Computed values

Compound, System, Functional, Remark, Result
reaction Ti(C6H6)2* → Ti(cyclo[CCHCHCHCHCH])(C6H6)* + H* on Si/Ti-terminated Ti5Si3(0001), -, harmonic transition-state theory on r2SCAN+rVV10//rev-vdW-DF2, "the same calculation in rev-vdW-DF2 missed its lab check on barriers; run without spin, with rev-vdW-DF2's change with spin added; the program warned about an electronic state", decadic logarithm of the forward rate coefficient in s⁻¹ at 200 °C 13.0; decadic logarithm of the forward rate coefficient in s⁻¹ at 300 °C 13.0; decadic logarithm of the forward rate coefficient in s⁻¹ at 400 °C 13.0; base-10 logarithm of the per-site reverse rate constant in s⁻¹ at 300 °C and unit coverages -12.4; common logarithm of the reaction probability per molecule striking the surface from the gas at 300 °C 0.0
bond-breaking step HCOOH* → HCOO* + hydrogen adatom on rhodium (111) with a preadsorbed CH2CHCH2 density of 3.0 nm⁻², 1.01 nm² of surface per periodic cell, harmonic transition-state theory on optB88-vdW//rev-vdW-DF2, the same calculation in rev-vdW-DF2 missed its lab check on clean surfaces' barriers, decadic logarithm of the forward rate coefficient in s⁻¹ at 200 °C 12.4; decadic logarithm of the forward rate coefficient in s⁻¹ at 300 °C 12.5; decadic logarithm of the forward rate coefficient in s⁻¹ at 400 °C 12.6; base-10 logarithm of the per-site reverse rate constant in s⁻¹ at 300 °C and unit coverages 5.8
the reaction SiH3CH3* → CH3* + SiH3* on Ni/Si-terminated NiSi(111) precovered with 1.9 acac per nm², "1.54 nm² cell, acac: acetylacetonate", harmonic transition-state theory on optB88-vdW//rev-vdW-DF2, "the same calculation in rev-vdW-DF2 missed its lab check on clean surfaces' barriers; only an estimate, as no saddle converged", "decadic logarithm of the forward rate coefficient in s⁻¹ at 200 °C -5.8; decadic logarithm of the forward rate coefficient in s⁻¹ at 300 °C -2.9; decadic logarithm of the forward rate coefficient in s⁻¹ at 400 °C -0.8; base-10 logarithm of the per-site reverse rate constant in s⁻¹ at 300 °C and unit coverages -9.5; log10 of the reactive sticking coefficient at 300 °C, neglecting site blocking by the layer -14.1"
the reaction (CH3)3CNH2* → CH3C(CH2)(CH3)NH2* + H* on Ru(0001) precovered with 5.9 CH3 per nm², 1.02 nm² cell, harmonic transition-state theory on RPBE//rev-vdW-DF2, "may be too fast, as any rise to the separated fragments isn't counted; the reactant is unbound in this method, so this means little", decadic logarithm of the forward rate coefficient in s⁻¹ at 200 °C 3.4; decadic logarithm of the forward rate coefficient in s⁻¹ at 300 °C 5.0; decadic logarithm of the forward rate coefficient in s⁻¹ at 400 °C 6.1
surface step ZrCl2* + H* → ZrCl* + HCl* on the Al-terminated (110) surface of D0_23 ZrAl3, -, harmonic transition-state theory on optB88-vdW//rev-vdW-DF2, the same calculation in rev-vdW-DF2 missed its lab check on barriers; a lower minimum lies just before the saddle, "common logarithm of the rate constant of the forward reaction in s⁻¹ per site, at 200 °C and unit coverages -7.9; common logarithm of the rate constant of the forward reaction in s⁻¹ per site, at 300 °C and unit coverages -4.1; common logarithm of the rate constant of the forward reaction in s⁻¹ per site, at 400 °C and unit coverages -1.4"
reaction (Cp)* → cyclo[CCHCHCHCH]* + H* on Si-terminated PtSi(011) (axes b < a < c) precovered with 15.8 Si per nm², 1.58 nm² of surface per periodic cell, harmonic transition-state theory on r2SCAN+rVV10//rev-vdW-DF2, "the same calculation in rev-vdW-DF2 missed its lab check on clean surfaces' barriers; the surface itself rearranges; the layer rearranges into a higher form than its reference, and a lower one may exist; an adsorbed state may be short-lived; the search may have missed a lower arrangement of the layer", decadic logarithm of the forward rate coefficient in s⁻¹ at 200 °C 1.1; decadic logarithm of the forward rate coefficient in s⁻¹ at 300 °C 3.6; decadic logarithm of the forward rate coefficient in s⁻¹ at 400 °C 5.3
reaction SiH2I2* → SiH2I* + I* on Si-terminated CoSi2(111) precovered with 6.3 I per nm², 1.12 nm² of surface per periodic cell, harmonic transition-state theory on RPBE//rev-vdW-DF2, "the layer has a lower arrangement that the search missed; a lower path may have been missed; the reactant is unbound in this method, so this means little", decadic logarithm of the forward rate coefficient in s⁻¹ at 200 °C -6.8; decadic logarithm of the forward rate coefficient in s⁻¹ at 300 °C -3.5; decadic logarithm of the forward rate coefficient in s⁻¹ at 400 °C -1.1
the reaction Al(CH3CH(CH2)CH3)3* + CuI* → Al(CH3CH(CH2)CH3)3I* + Cu* on Al/Cu-terminated η2-CuAl(001) (axes b < c < a), -, harmonic transition-state theory on r2SCAN+rVV10//rev-vdW-DF2, "the same calculation in rev-vdW-DF2 missed its lab check on barriers; a pose with a barely broken bond is lower; only an estimate, as no saddle converged", "common logarithm of the rate constant of the forward reaction in s⁻¹ per site, at 200 °C and unit coverages 3.9; common logarithm of the rate constant of the forward reaction in s⁻¹ per site, at 300 °C and unit coverages 5.6; common logarithm of the rate constant of the forward reaction in s⁻¹ per site, at 400 °C and unit coverages 6.6"
elementary step Ti(CH3CH(CH3)O)4* → Ti(CH3CH(CH3)O)3* + CH3CH(CH3)O* on an Cl-precovered (7.7 nm⁻²) Si-terminated C54-TiSi2(111) slab, 1.82 nm² of surface per periodic cell, harmonic transition-state theory on r2SCAN+rVV10//rev-vdW-DF2, "the same calculation in rev-vdW-DF2 missed its lab check on clean surfaces' barriers; the surface itself rearranges; an adsorbed state may be short-lived; the layer rearranges into a higher form than its reference, and a lower one may exist; may include a further rebuilding of the surface; may be too fast, as any rise to the separated fragments isn't counted", decadic logarithm of the forward rate coefficient in s⁻¹ at 200 °C -2.2; decadic logarithm of the forward rate coefficient in s⁻¹ at 300 °C -0.5; decadic logarithm of the forward rate coefficient in s⁻¹ at 400 °C 0.6
Rh(CH2CHCH2)(CO)2* → Rh(CH2CHCH2)(CO)* + CO* on Al/Rh-terminated RhAl(110) with 15.8 Rh/nm² preadsorbed, 1.01 nm² of surface per periodic cell, harmonic transition-state theory on rev-vdW-DF2, "this method missed its lab check on clean surfaces' barriers; it may split as it lands; may be too fast, as any rise to the separated fragments isn't counted", decadic logarithm of the forward rate coefficient in s⁻¹ at 200 °C 11.8; decadic logarithm of the forward rate coefficient in s⁻¹ at 300 °C 12.1; decadic logarithm of the forward rate coefficient in s⁻¹ at 400 °C 12.3
reaction AlH3(N(CH3)3)* → AlH2(N(CH3)3)* + H* on Al-terminated Al3Ta(110) precovered with 7.2 Br per nm², 1.4 nm² of surface per periodic cell, harmonic transition-state theory on r2SCAN+rVV10//rev-vdW-DF2, "the same calculation in rev-vdW-DF2 missed its lab check on clean surfaces' barriers; the surface itself rearranges; the layer has a lower arrangement that the search missed; may include a further rebuilding of the surface; may be too fast, as any rise to the separated fragments isn't counted", decadic logarithm of the forward rate coefficient in s⁻¹ at 200 °C 4.7; decadic logarithm of the forward rate coefficient in s⁻¹ at 300 °C 5.8; decadic logarithm of the forward rate coefficient in s⁻¹ at 400 °C 6.6
reaction NiCp(NO)* → Ni(NO)* + (Cp)* on Si-terminated NiSi2(111) precovered with 15.6 Ni per nm², 1.15 nm² of surface per periodic cell, harmonic transition-state theory on r2SCAN+rVV10//rev-vdW-DF2, "the same calculation in rev-vdW-DF2 missed its lab check on clean surfaces' barriers; the surface itself rearranges; may be too fast, as any rise to the separated fragments isn't counted", decadic logarithm of the forward rate coefficient in s⁻¹ at 200 °C 6.3; decadic logarithm of the forward rate coefficient in s⁻¹ at 300 °C 7.3; decadic logarithm of the forward rate coefficient in s⁻¹ at 400 °C 8.1; common logarithm of the reaction probability per molecule striking the surface from the gas at 300 °C 0.0
the reaction O2* → 2 O* on Ir(211) precovered with 1.8 CH2CHCH2 per nm², 1.09 nm² cell, harmonic transition-state theory on r2SCAN+rVV10//rev-vdW-DF2, the same calculation in rev-vdW-DF2 missed its lab check on clean surfaces' barriers; no saddle was found on the path, decadic logarithm of the forward rate coefficient in s⁻¹ at 200 °C 13.0; decadic logarithm of the forward rate coefficient in s⁻¹ at 300 °C 13.1; decadic logarithm of the forward rate coefficient in s⁻¹ at 400 °C 13.1; base-10 logarithm of the per-site reverse rate constant in s⁻¹ at 300 °C and unit coverages -9.5
bond cleavage in adsorbed CH3I yielding CH3* + I* on the Mo/Si termination of tetragonal MoSi2(110), -, harmonic transition-state theory on r2SCAN+rVV10//rev-vdW-DF2, the same calculation in rev-vdW-DF2 missed its lab check on barriers, decadic logarithm of the forward rate coefficient in s⁻¹ at 200 °C 5.2; decadic logarithm of the forward rate coefficient in s⁻¹ at 300 °C 6.5; decadic logarithm of the forward rate coefficient in s⁻¹ at 400 °C 7.4; base-10 logarithm of the per-site reverse rate constant in s⁻¹ at 300 °C and unit coverages -1.8; common logarithm of the reaction probability per molecule striking the surface from the gas at 300 °C -0.2
dissociation of adsorbed Co(CH2CHCH2)(CO)3 into adsorbed Co(CH2CHCH)(CO)3 and H on Co/Si-terminated CoSi(100) with 20.5 preadsorbed Co atoms per nm², 1.56 nm² of surface per periodic cell, harmonic transition-state theory on rev-vdW-DF2, "this method missed its lab check on clean surfaces' barriers; an adsorbed state may be short-lived; it may split as it lands; DFT didn't follow the whole path; may be too fast, as any rise to the separated fragments isn't counted", decadic logarithm of the forward rate coefficient in s⁻¹ at 200 °C 4.9; decadic logarithm of the forward rate coefficient in s⁻¹ at 300 °C 6.4; decadic logarithm of the forward rate coefficient in s⁻¹ at 400 °C 7.4
"CuO–cyclooctadiene bond scission, CuO(cod)* → CuO* + cod*, on the (111) surface of copper", "cod: 1,5-cyclooctadiene", harmonic transition-state theory on RPBE//rev-vdW-DF2, the saddle has no imaginary mode on a rigid slab, decadic logarithm of the forward rate coefficient in s⁻¹ at 200 °C 1.2; decadic logarithm of the forward rate coefficient in s⁻¹ at 300 °C 3.3; decadic logarithm of the forward rate coefficient in s⁻¹ at 400 °C 4.8; base-10 logarithm of the per-site reverse rate constant in s⁻¹ at 300 °C and unit coverages 11.8
reaction Mo(HN(CH3)2)(N(CH3)2)3(NH2)* → Mo(N(CH3)2)3(NH2)* + HN(CH3)2* on Mo/N-terminated β-Mo2N(001), -, harmonic transition-state theory on r2SCAN+rVV10//rev-vdW-DF2, "the same calculation in rev-vdW-DF2 missed its lab check on barriers; may include the slab's own magnetism; the barrier may be too low, as DFT didn't follow the whole path", decadic logarithm of the forward rate coefficient in s⁻¹ at 200 °C 6.4; decadic logarithm of the forward rate coefficient in s⁻¹ at 300 °C 7.9; decadic logarithm of the forward rate coefficient in s⁻¹ at 400 °C 8.9; base-10 logarithm of the per-site reverse rate constant in s⁻¹ at 300 °C and unit coverages -0.6
reaction AlH(CH3)2* → Al(CH3)2* + H* on Al-terminated γ-TiAl(110) precovered with 3.7 CH3CH(CH3)O per nm², 1.37 nm² of surface per periodic cell, harmonic transition-state theory on RPBE//rev-vdW-DF2, "an adsorbed state may be short-lived; the layer rearranges into a higher form than its reference, and a lower one may exist; the search may have missed a lower arrangement of the layer; the barrier may be far too high, as the top wasn't joined to the reactant; no saddle, as the path falls straight to the products; further bonds break past the saddle", decadic logarithm of the forward rate coefficient in s⁻¹ at 200 °C 4.3; decadic logarithm of the forward rate coefficient in s⁻¹ at 300 °C 5.8; decadic logarithm of the forward rate coefficient in s⁻¹ at 400 °C 6.8
elementary step CH3NH2* → CH3* + NH2* over Al/Cu-terminated CuAl2(101) (θ phase), -, harmonic transition-state theory on RPBE//rev-vdW-DF2, -, decadic logarithm of the forward rate coefficient in s⁻¹ at 200 °C -5.7; decadic logarithm of the forward rate coefficient in s⁻¹ at 300 °C -2.5; decadic logarithm of the forward rate coefficient in s⁻¹ at 400 °C -0.2; base-10 logarithm of the per-site reverse rate constant in s⁻¹ at 300 °C and unit coverages -9.0; common logarithm of the reaction probability per molecule striking the surface from the gas at 300 °C -14.6
"surface reaction CHNH_ads → CH_ads + NH_ads on NiAl(100), Al termination", -, harmonic transition-state theory on optB88-vdW//rev-vdW-DF2, the same calculation in rev-vdW-DF2 missed its lab check on barriers, decadic logarithm of the forward rate coefficient in s⁻¹ at 200 °C 3.3; decadic logarithm of the forward rate coefficient in s⁻¹ at 300 °C 5.1; decadic logarithm of the forward rate coefficient in s⁻¹ at 400 °C 6.4; base-10 logarithm of the per-site reverse rate constant in s⁻¹ at 300 °C and unit coverages 2.0
bond-breaking step N2H4* → NH2NH* + hydrogen adatom on molybdenum (110) with a preadsorbed (CH3)3CN density of 2.9 nm⁻², 1.75 nm² of surface per periodic cell, harmonic transition-state theory on r2SCAN+rVV10//rev-vdW-DF2, the same calculation in rev-vdW-DF2 missed its lab check on clean surfaces' barriers, decadic logarithm of the forward rate coefficient in s⁻¹ at 200 °C 9.3; decadic logarithm of the forward rate coefficient in s⁻¹ at 300 °C 10.0; decadic logarithm of the forward rate coefficient in s⁻¹ at 400 °C 10.5; base-10 logarithm of the per-site reverse rate constant in s⁻¹ at 300 °C and unit coverages -5.0
CH3CHCH2* → CH3CCH2* + H* on Hf/N-terminated HfN(100), -, harmonic transition-state theory on r2SCAN+rVV10//rev-vdW-DF2, the same calculation in rev-vdW-DF2 missed its lab check on barriers, decadic logarithm of the forward rate coefficient in s⁻¹ at 200 °C 3.7; decadic logarithm of the forward rate coefficient in s⁻¹ at 300 °C 5.4; decadic logarithm of the forward rate coefficient in s⁻¹ at 400 °C 6.6; base-10 logarithm of the per-site reverse rate constant in s⁻¹ at 300 °C and unit coverages 5.3; common logarithm of the reaction probability per molecule striking the surface from the gas at 300 °C -0.1
dissociation of adsorbed Cp into adsorbed cyclo[CCHCHCHCH] and an adsorbed H atom on the Al-terminated Ni2Al3(10-11) surface, -, harmonic transition-state theory on optB88-vdW//rev-vdW-DF2, the same calculation in rev-vdW-DF2 missed its lab check on barriers; a much lower path may exist, decadic logarithm of the forward rate coefficient in s⁻¹ at 200 °C -2.4; decadic logarithm of the forward rate coefficient in s⁻¹ at 300 °C 0.3; decadic logarithm of the forward rate coefficient in s⁻¹ at 400 °C 2.3; base-10 logarithm of the per-site reverse rate constant in s⁻¹ at 300 °C and unit coverages -1.4
the reaction H2* → 2 H* on Si-terminated Mo3Si(110) precovered with 8.9 Si per nm², 1.35 nm² cell, harmonic transition-state theory on r2SCAN+rVV10//rev-vdW-DF2, the same calculation in rev-vdW-DF2 missed its lab check on clean surfaces' barriers; DFT didn't follow the whole path, decadic logarithm of the forward rate coefficient in s⁻¹ at 200 °C 7.5; decadic logarithm of the forward rate coefficient in s⁻¹ at 300 °C 8.2; decadic logarithm of the forward rate coefficient in s⁻¹ at 400 °C 8.7; base-10 logarithm of the per-site reverse rate constant in s⁻¹ at 300 °C and unit coverages 2.1; common logarithm of the reaction probability per molecule striking the surface from the gas at 300 °C -3.5